Calculated properties

Within HSE06 hybrid DFT, amorphous InGaZnO4 with one O atom replaced by N (fourfold-coordinated O site, originally 1.90 Å from Ga, 2.13 Å from Zn, 2.18 and 2.25 Å from two In, Fermi level at the bottom of the conduction band, ½N2 and ½O2 as references) (remark: a learned potential made the glass; not checked against measurements, and a related check on crystals missed; a single hole may be bound too weakly; one site in one model) is found to have a formation energy (charge 0) of 4.82 eV.

Within transition-state theory on r²SCAN+rVV10, the reaction [C4H9O3P]H* + RuCp2 → [C4H9O3P]Ru(C5H5)* + CpH (RuCp2 = bis(cyclopentadienyl)ruthenium) at a full inhibitor layer of butylphosphonic acid (bound by BuPO3H2 + OH* → PC4H10O3* + H2O; 3.4 per nm²), less one molecule per cell, on amorphous SiO2 with 4.1 OH/nm² (1.45 nm² periodic slab, gas held at 10 Pa) (remark: not checked against measurements; one patch of a glass that a learned potential made; the slab has a lower form; with estimated vibrations) is found to have a log10 of the rate constant of desorption of the gaseous product in s⁻¹ (250 °C) of 2.5 and a log10 of the reaction probability per collision (250 °C) of -17.0.